Calculated properties

1. Mo1 Re1 Te4 (space group P-6m2), at 3 GPa: PBE+D3(BJ) mean atomic volume 22.4 Å3/atom